We ran ωB97M-V//ωB97X-D3(BJ) on the cleavage of an isolated Rh(SiH3)⁻ ion into Rh⁻ and neutral SiH3 (remark: not checked against measurements; an atom's spin-orbit lowering may be too small) and found that its energy change on dissociation at 0 K is 3.32 eV.